hydroxylated α-cristobalite SiO2(101) (4.9 OH/nm², single silanols), etch step (*O)3Si(SH) + HCl(g) → (*O)2SiCl(SH) + *OH (HCl breaking the Si-O back bond), 1.63 nm² supercell
functional: r2SCAN+rVV10
final-state length of the newly formed Si–Cl bond: 2.06 Å
final-state length of the newly formed O–H bond: 0.96 Å

a-InGaZnO4 (low density, 5.24 g/cc), O atom (neighbours Ga at 1.81 Å (which has 4 O), Zn at 1.93 Å (5 O), In at 2.20 Å (4 O); 2.78 Å from the defect) at interstitial H (charge -1; as H on metal; nearest metals In at 1.8 Å, In at 2.8 Å, Ga at 3.0 Å, Zn at 3.2 Å and In at 3.3 Å)
functional: r²SCAN
remark: not checked against measurements; a learned potential made the glass; usually not the lowest form at this charge; includes a lasting rearrangement of the glass; without the cell's charged background, about 0.2 eV higher per unit of positive charge; with the core hole its sign may differ
initial-state contribution to the O 1s binding energy shift from the average over O atoms in the defect-free film: -0.31 eV
initial-state O 1s core-level binding energy shift relative to the same atom in the defect-free structure: -0.57 eV